Simulation summary

GGA-PBEsol gives a freestanding sheet of MoSSe (in-plane strain: +2%, biaxial) (remark: doubtful) an electron affinity (EA) of 4.6 eV.
r²SCAN+rVV10 predicts that a freestanding sheet of ordered W₀.₅Mo₀.₅O₃ (remark: doubtful) has an electron affinity (EA) of 7.1 eV.